First-principles data

At the LDA level, TaVC$_{2}$ [No. 187] (+2% uniaxial strain along [0001], other dimensions held) (remark: doubtful) shows a mean Fermi velocity of 3.583 10⁵ m/s.